Calculated properties

PtSi2Ti (100) in Pmn2_1, 4.0 Å thick; optB88-vdW; calculated band gap 0.00 eV